Within HSE06, a zinc antisite on the indium site in indium gallium zinc oxide (P2/m) (Ga and Zn ordered in rows, charge +1, spin 1, on the In site with 6 O at a mean 2.19 Å, about Cs symmetry, nucleus: In with 6 O at 2.14 to 2.22 Å, 2.19 Å from the atom with the most spin, mean of 2 alike) is found to have a quadrupole coupling eQVzz/h of ¹¹⁵In of 188 MHz, a field-gradient asymmetry η of 0.65, a net spin on the atom (in its Voronoi cell) of -0.010 electrons, a net s spin on the atom (in its PAW sphere) of -0.009 electrons, a net p spin on the atom (in its PAW sphere) of -0.008 electrons and a net d spin on the atom (in its PAW sphere) of 0.003 electrons.

Interstitial oxygen adjacent to a titanium-on-indium substitution in bixbyite diindium trioxide (charge 0, spin 1/2, on the In site with 6 O at a mean 2.19 Å, about C1 symmetry, nucleus: In with 6 O at 2.13 to 2.25 Å, 3.03 Å from the atom with the most spin) was studied in DD-PBE0 on HSE06 geometries (remark: this charge is never the stable one), where its quadrupole coupling eQVzz/h of ¹¹⁵In equals 139 MHz and its net spin on the atom (in its Voronoi cell) equals -0.003 electrons.